Computed values

r²SCAN+rVV10 gives PtSn2S3Se3 in P3m1 a conduction-band effective mass of 0.41 m_0.
AM05 predicts that Ag2Fe2SeTe3 in C2 (remark: not the ground state) has a DOS within ~0.2 eV of E_F of 1.337 states/eV per atom, a spin polarization around the Fermi energy of -47.55 % and a max. atomic spin moment m_s of 3.098 μB.